At the RPBE level, a 5-atom Ag cluster on Ru(0001), with a full layer of H in fcc hollows (before reaction with the surface) (remark: the same calculation in r2SCAN+rVV10 missed its lab check) shows an energy of the heaped or upright form less the flat-lying form of -0.40 eV.